ordered In0.25Al0.75P0.5Sb0.5 [Cm, #8] by DFT (PBEsol) (remark: without LO-TO splitting) => top zone-centre optical mode 388 cm^-1
Sn3Ge8Si [P3m1, #156] by PET-MAD-S 1.6 (machine-learned potential) (remark: without LO-TO splitting) => top zone-centre optical mode 378 cm^-1
IrPdCuGa [F-43m] by hybrid DFT (HSE06) => computed energy band gap 0.00 eV
ordered GeS0.75Te0.25 [C2/m, #12] by evGW0@r²SCAN (remark: doubtful: the gap is so narrow that the bands may be crossed or inverted) => computed smallest direct gap 0.123 eV
BaSnSSe [Pmm2] by DFT (r2SCAN) => ΔHf -1.39 eV/atom
ordered MnRu2Al1.5In1.5 [I4/mmm, #139], constrained to the Mn2Fe4Al3In3 lattice by PBEsol+DMFT => max. long-lived d moment (PM state) 3.300 μB, maximum equal-time d-shell moment 3.480 μB
PdNiAgIn2 intermetallic [P3m1, #156], at 4 GPa by LAK => cell volume per atom 18.9 Å³/atom
MgLu3Y2 [P4/mmm] by hybrid DFT (HSE06) (remark: without LO-TO splitting) => top zone-centre optical mode 207 cm^-1